DFT results

- PbBr2 [P-3m1], sheet, 1 layer: PBE IP 7.01 eV
- Al1 K1 Te2 (101) [#140], film 8.0 angstroms in thickness: LDA IP 4.91 eV
- N2 Si1 Zn1 (11-20) [#166], film 8.5 angstroms in thickness: HSE06@PBE IP 6.23 eV
- Ge (111), 10.0 Å thick hydrogen-passivated film: r2SCAN IP 4.66 eV